First-principles data

tetragonal ZrRhIn₅ (P4/mmm) by r²SCAN → room-temperature resistivity 20.0 μΩ cm
tetragonal Mg₃PdAg₂ (P4/mmm) by r²SCAN → room-temperature resistivity 4.4 μΩ cm